Simulation summary

We ran r²SCAN on a Bi-for-Sn substitution in Cu3Sn (P63/mmc) (substituted fraction x = 1/6) and found that its energy of substitution is 0.9 eV.

When a Sb-for-S substitution (site 1 of 3) in zinc sulfide (ZnS) (R3m) (substituted fraction x = 1/12) is calculated with MACE-MPA-0+D3(BJ) (machine-learned potential), the energy of substitution is 3.2 eV.

We ran PBEsol on a Fe-for-Ru substitution in L21 AlRu2Ti (substituted fraction x = 1/16) and found that its energy of substitution is 0.6 eV.

We ran SevenNet-l3i5 (machine-learned potential) on an As-for-C substitution (next to 1 Si and 3 Ti) in C2SiTi (P3m1) (ε_biaxial = -1.5%, strain plane (0001) in the ordered-cell basis, doping level 1/16) and found that its energy of substitution is 1.4 eV.

We ran PET-OMAD-S (machine-learned potential) on Bi substituting for Ta in a sheet of TaS2 (under +4% of biaxial strain in its plane, 1 in 12) and found that its energy of substitution is 2.7 eV.

When a Pb-for-Ge substitution in Ge2Ni2Th (I4/mmm) (ε_biaxial = +0.75%, strain plane (001) in the ordered-cell basis, doping level 1/10) is calculated with PBEsol, the energy of substitution is 1.4 eV.

We ran PBE on a C-for-N substitution in Ga2NP (P-4m2) (substituted fraction x = 1/8) and found that its energy of substitution is 1.8 eV.

When a Sn-for-In substitution in zinc-blende indium phosphide (F-43m) (substituted fraction x = 1/16) is calculated with PBEsol+D3(BJ) (remark: doubtful: it includes the strain energy of another functional's geometry), the energy of substitution is 1.1 eV.

When an As-for-S substitution in Cd3S2Se (Imm2) (substituted fraction x = 1/10) is calculated with LDA (remark: doubtful: it includes the strain energy of another functional's geometry), the energy of substitution is 2.3 eV.

We ran MACE-MPA-0 (machine-learned potential) on a P-for-C substitution (next to 3 Si) in C2NbSi (P3m1) (substituted fraction x = 1/16) and found that its energy of substitution is 0.2 eV.

We ran PET-OMAD-S (machine-learned potential) on a Ga-for-Ge substitution in AlGeMo (P3212) (substituted fraction x = 1/9) and found that its energy of substitution is 0.4 eV.

When N substituting for S (next to 3 Pt) in SnPtS2Se2 (P3m1) (1 in 8) is calculated with PBE+D3(BJ), the energy of substitution is 3.6 eV.